DFT results

- amorphous InGaZnO4 (cooled at 3 K/ps), O atom (bonded to 2 In and 1 Zn at 1.97 to 2.17 Å), defect-free, quenched sample 1: LAK on r2SCAN geometries (remark: such values missed their lab check; a learned potential made the glass) quadrupole coupling C_Q of ¹⁷O 3.94 MHz
- gaseous Ta(O)Me, name: methyloxotantalum: ωB97M-V without VV10//ωB97X-D3(BJ) (remark: spin-contaminated) dipole moment 3.28 D
- amorphous multicomponent oxide with In, Ga and Zn cations in a mole ratio of 1:1:2, O atom (bonded to 2 Ga and 1 Zn; 2.49 Å from the defect) at an O vacancy holding one H (charge -1; as H on metal; the missing O was bonded to 2 Ga and 1 Zn; nearest metals In at 1.8 Å, Zn at 2.1 Å, Ga at 2.7 Å, In at 3.0 Å and Ga at 3.1 Å): LAK on r2SCAN geometries (remark: such values missed their lab check; a learned potential made the glass; it may ionize in a larger cell; metals trap two of the electrons, and in HSE06 such forms are almost never as stable as charge +1) quadrupole coupling C_Q of ¹⁷O 5.60 MHz
- SrTiO3 (perovskite, 4 f.u.) with Al-for-Ti substitution (×2) and O vacancy (×1), minimum-energy configuration among those sampled, fully optimized, P4/mmm symmetry, a ≤ b ≤ c in pseudocubic notation: PBEsol (remark: the same calculation in PBEsol on the r2SCAN+rVV10 structure missed its lab check) optical permittivity along a 4.76, optical permittivity along b 4.76, optical permittivity along c 5.02
- Cl at an interstitial site in amorphous In-Zn oxide (In:Zn = 2:1 at. ratio), at a site where it rests at charge -1 as a chloride ion, with Cl bonded to Zn at 2.41 Å, Zn at 2.56 Å, In at 2.70 Å, In at 2.72 Å, In at 2.97 Å, Fermi level at the conduction band minimum, against ½Cl2: DD-PBE0 (remark: a learned potential made the glass; not checked against measurements; one site in one model) formation energy (charge -1) -0.43 eV
- beta-Si3N4, O_i defect, charge -1, spin 1/2, about Cs symmetry, nucleus: N with 3 Si at 1.72 to 1.79 Å, 2.18 Å from the atom with the most spin: HSE06 (remark: this charge is never the stable one) isotropic ¹⁴N hyperfine coupling a 10.8 MHz, axial ¹⁴N hyperfine coupling b (A∥ = a + 2b) 10.8 MHz, quadrupole coupling eQVzz/h of ¹⁴N -1.40 MHz, field-gradient asymmetry η 0.35, net spin on the atom (in its Voronoi cell) 0.181 electrons, net s spin on the atom (in its PAW sphere) 0.006 electrons
- Ru(0001), with a full layer of H in fcc hollows, N atom (in C6H19N2Si, which has no bond to the surface; bonded to 2 C and Si) of reacted SiMe2(NMe2)2 (turned into C6H19N2Si (with H from the slab, with no bond to the surface)), coverage 0.99 per nm²: PBEsol ΔSCF on r2SCAN+rVV10 geometries (remark: its lab check passed, but had no case like this; other products may be lower; the hole is probably overscreened in this small cell; a charge-transfer final state, so the main line may lie higher) core-level N 1s binding energy (from the Fermi level, calibrated to one measured line) 400.39 eV
- oxygen-vacancy–chlorine complex near the amorphous SiO2/amorphous InGaZnO4 interface (model no. 2), d_int = 1.3 Å (in a-InGaZnO4, from interface #2): HSE06 (remark: one site in one model; a lower structure may be missing; not checked against measurements) binding energy (positive if bound) relative to a free Cl atom (Fermi level at the VBM of amorphous InGaZnO4) 0.38 eV, binding energy (positive if bound) relative to a free Cl atom (Fermi level at mid-gap of amorphous InGaZnO4) 1.69 eV, binding energy (positive if bound) relative to a free Cl atom (Fermi level at the CBM of amorphous InGaZnO4) 3.00 eV
- 2×1-reconstructed (100) face of silicon with one hydrogen atom chemisorbed on every dimer atom, band of the Si-H stretch of SiH bonded to three Si (4 modes per cell) at the reacting site before the step Si-H* + RuCp2 → Si-Ru(C5H5)* + CpH, 1.2 nm² supercell: r2SCAN+rVV10 harmonic wavenumber of the band's lowest mode 2154 cm-1, harmonic wavenumber of the band's highest mode 2160 cm-1, harmonic wavenumber (as seen by a field normal to the surface) 2160 cm-1, harmonic wavenumber (as seen by a field parallel to the surface) 2155 cm-1
- α-quartz SiO2(0001) with 9.7 geminal silanols per nm², etch step (*O)2SiF2 + H2O(g) + H2O(g) → (*O)SiF2(OH) + *OH + H2O(g) (H2O breaking the Si-O back bond, with a second H2O as the proton's relay), 1.44 nm² cell: HSE06-D3(BJ)//r2SCAN+rVV10 calculated gap of the thin slab with its surface states (before the step) 7.41 eV, highest occupied level of the slab (before the step, relative to vacuum) -9.11 eV, lowest unoccupied level of the slab (before the step, relative to vacuum) -1.70 eV, calculated gap of the thin slab with its surface states (at the transition state) 7.33 eV, calculated gap of the thin slab with its surface states (after the step, with any gaseous product gone) 7.46 eV, highest occupied level of the slab (after the step, with any gaseous product gone, relative to vacuum) -9.12 eV
- gaseous TiCpMe3, name: (cyclopentadienyl)trimethyltitanium: ωB97M-V without VV10//ωB97X-D3(BJ) dipole moment 1.25 D
- vacant O site in amorphous In–Ga–Zn oxide (In:Ga:Zn = 1:3:6), S7 (154-atom structural model): DD-PBE0 (remark: a learned potential made the glass; not checked against measurements) long-range migration barrier from the deepest site (charge +2) 1.94 eV
- Al(111)-supported In5 cluster, not reacted with the substrate: RPBE (remark: the same calculation in r2SCAN+rVV10 missed its lab check) energy of the heaped or upright form less the flat-lying form 0.36 eV
- three-step thermal ALD of Ir on the Ir(111) surface with sequential IrH(CO)4, HI and H2 exposures, doses: 10 Pa for 2 s then 100 Pa for 10 s then 100 Pa for 10 s, with 5 s purges: a mean-field microkinetic model on optB88-vdW//rev-vdW-DF2 (worse than guessing on published processes) (remark: this model missed its lab check; the model has no sink for the precursor's carbon, so any that stays limits growth; unlimited, CVD-like growth from an endless supply of gas) net Ir growth per cycle (400 °C) 120000 atoms/nm²
- alpha-Al2O3, C_O defect, charge +1, spin 1/2, about C1 symmetry, nucleus: Al with 6 O at 1.83 to 1.97 Å, 2.92 Å from the atom with the most spin: r2SCAN on HSE06 geometries (remark: this charge is never the stable one) quadrupole coupling eQVzz/h of ²⁷Al 4.75 MHz, net spin on the atom (in its Voronoi cell) 0.006 electrons
- amorphous Ga-Zn-O with Ga:Zn = 1:1, Zn atom (bonded to 4 O at 1.92 to 2.32 Å), sample 2, generated by quenching, no defect introduced: r2SCAN with semicore states (remark: such values missed their lab check; a learned potential made the glass) quadrupole coupling C_Q of ⁶⁷Zn 39.1 MHz
- rock salt AlN with Be on 12.5% of the cation sites and compensating vacancies on 4.17% of the N sites, stress-free, one quasi-random Al42Be6N46 cell: PBEsol (remark: not checked against measurements) lattice constant a 4.032 Å
- (0001) slab in vacuum with 6 cation layers cleaved from bulk wurtzite AlN (space group P6_3mc), 2 by 2 cell, the positive face taking up 3 Cl⁻ and the negative face the same number of H⁺ for every 33 Å²: r2SCAN on r2SCAN+rVV10 geometries (remark: not checked against measurements; sensitive to the arrangement of H) vacuum level at the polarization's positive face minus that at its negative face 4.46 eV
- fcc Cu(001) / Al-terminated θ-CuAl2(001) junction, stack given from the bottom upwards, 29:5 matched surface cells, coherency strain up to 0.7%, azimuthal misorientation 3° between successive crystals' close-packed rows: r²SCAN (remark: an idealized interface) interlayer spacing (between the lower Cu and the upper CuAl2) 1.95 Å, shortest Cu-Al distance (between the lower Cu and the upper CuAl2) 2.33 Å, shortest Cu-Cu distance (between the lower Cu and the upper CuAl2) 2.48 Å
- aqueous cleavage of the Si-O bond of Si((CH2)3NH2)(OH)2-OSiH3 (a cluster model of a low-k film or a silane's monolayer) by water, associative pathway in pure water, 3 extra explicit H2O: ωB97M-V/SMD//B3LYP-D4 (remark: this method missed its lab check) electronic energy of the product complex relative to the separated reactants -38.1 kJ/mol
- isolated Ti adatom on single-layer MoS2: PBEsol (remark: the same calculation in r2SCAN+rVV10 missed its lab check on metal adatoms; the adatom is metastable, as it's lower once it enters or rearranges the surface; functionals disagree on its spin) adsorption energy from the free atom (negative if bound) -3.161 eV
- gas-phase dissociation Nb(NtBu)F3⁺ → Nb(NtBu)F2 + F⁺: ωB97M-V//ωB97X-D3(BJ) (remark: not checked against measurements) dissociation energy at 0 K 14.19 eV
- amorphous In-Ga-Zn oxide (In:Ga:Zn = 4:1:1), O atom (bonded to 2 In and 1 Ga; to 3 In and 1 Ga without the defect; 2.66 Å from the defect) at an O vacancy holding one H (charge -1; as H on metal; the missing O was bonded to 2 In, 1 Ga and 1 Zn; nearest metals Zn at 1.8 Å, In at 1.8 Å, Zn at 2.5 Å, In at 2.7 Å and In at 3.5 Å): LAK on r2SCAN geometries (remark: such values missed their lab check; a learned potential made the glass; it may ionize in a larger cell; metals trap two of the electrons, and in HSE06 such forms are almost never as stable as charge +1) quadrupole coupling C_Q of ¹⁷O 3.40 MHz
- gas-phase dissociative electron attachment e⁻ + GeH2(NCMe) → GeH(NCMe)⁻ (as loosely held pieces) + H, NCMe: acetonitrile: ωB97M-V//ωB97X-D3(BJ) (remark: not checked against measurements) thermochemical threshold energy at 0 K 2.02 eV